First-principles data

Nb₂O₁₀TaV in Pm (uniaxially strained by +1.5% along [100]) was studied in PBE+D3(BJ), where its calculated minimum direct band gap equals 2.071 eV. Within PBE0, InLa₂O₆Sc in P2₁/c (under +3.38% shear between [010] and [001]) is found to have a calculated minimum direct band gap of 5.753 eV. CaO₈Sc₂Si₂ in P3̄c1 (biaxially strained by -2.4% in the (0001) plane, cell otherwise fixed) was studied in hybrid DFT (HSE06), where its calculated minimum direct band gap equals 6.477 eV. MgCdZnO3 in P3m1 was studied in GW (G₀W₀@PBE), where its calculated minimum direct band gap equals 1.196 eV.